Crystal, Method, Remark, Result
non-crystalline HfO2-MgO (molar ratio 53:47), r²SCAN+rVV10, a learned potential made the glass; this method failed its lab check; its conductivities tend to be low, kAF (T = 600 K) 1.04 W/m-K
amorphous Si56B32Mg12 oxide, r²SCAN, a learned potential made the glass, dielectric constant κ (static) 4.638
non-crystalline Al2O3-SiO2-B2O3 (molar ratio 41.1:45:14), r²SCAN+rVV10, a learned potential made the glass, volumetric mass density 2.585 g cm⁻³; Young's modulus 89.214 GPa; mean cationic coordination number ⟨CN⟩ 4.061; average nearest-neighbor bond length 1.690 Å; formation energy E_f -2.973 eV per atom
non-crystalline HfO2-TiO2-Ta2O5-ZrO2 (molar ratio 58.2:20.9:9.9:11), r²SCAN+rVV10, a learned potential made the glass, density d 7.75 g cm⁻³